First-principles data

crystal	space group	system	functional	remark	²⁹Si a_iso [MHz]	silicon-29 dipolar hyperfine coupling constant (A∥ − A_iso)/2 [MHz]
diamond cubic Si	Fd-3m	Zn on Si's site next to a vacancy of Si, charge -1, spin 1/2, about Cs symmetry, nucleus: Si with 3 Si at 2.36 to 2.41 Å and 1 Zn at 2.76 Å, 3.62 Å from the atom with the most spin, mean of 2 alike	DD-PBE0 on HSE06 geometries	rough, as it's sensitive to the k-mesh; the isotropic part lacks core polarization	-60.1	-5.10